First-principles data

Q: What does LAK on r2SCAN geometries give for an In atom (bonded to 5 O and 1 H; to 6 O without the defect; 2.04 Å from the defect) at an O vacancy holding one H (charge +1; as H on metal; the missing O was bonded to 3 In; nearest metals In at 1.9 Å, In at 2.2 Å, In at 2.3 Å, Ga at 2.9 Å and Ga at 3.5 Å) in a-InGaZnO<sub>4</sub> (cooling rate 3 K/ps) (remark: such values missed their lab check, which had only other elements; a learned potential made the glass)?
A: The ¹¹⁵In C_Q is 213 MHz.

Q: What does HSE06 on r2SCAN geometries give for an In atom (bonded to 6 O; 2.75 Å from the defect) at interstitial H (charge +1; as a hydroxyl; nearest metals In at 2.5 Å, In at 2.7 Å, In at 2.7 Å, In at 2.7 Å and Zn at 2.7 Å) in amorphous In-Ga-Zn oxide (In:Ga:Zn = 2:2:1) (remark: such values missed their lab check, which had only other elements; a learned potential made the glass; includes a lasting rearrangement of the glass)?
A: The ¹¹⁵In C_Q is -236 MHz.

Task: estimate the HSE06 on r2SCAN geometries result for an In atom (bonded to 6 O; 3.17 Å from the defect) at interstitial H (charge -1; as a hydroxyl; nearest metals In at 2.6 Å, Zn at 2.6 Å, In at 2.7 Å, In at 2.8 Å and Zn at 2.9 Å) in amorphous In-Ga-Zn-O (In:Ga:Zn = 10:1:1) (remark: such values missed their lab check, which had only other elements; a learned potential made the glass; it may ionize in a larger cell; metals trap two of the electrons, and in HSE06 such forms are almost never as stable as charge +1).
Answer: ¹¹⁵In C_Q -243 MHz

Q: What does DFT-r2SCAN give for an In atom (bonded to 6 O; 2.38 Å from the defect) at interstitial H (charge -1; as a hydroxyl; nearest metals In at 2.4 Å, In at 2.5 Å, In at 2.8 Å, In at 2.9 Å and In at 2.9 Å) in amorphous In-Ga-Zn-O (In:Ga:Zn = 4:1:1) (remark: such values missed their lab check, which had only other elements; a learned potential made the glass; it may ionize in a larger cell; metals trap two of the electrons, and in HSE06 such forms are almost never as stable as charge +1; includes a lasting rearrangement of the glass)?
A: The ¹¹⁵In C_Q is 117 MHz and the asymmetry parameter of the nuclear quadrupole interaction is 0.76.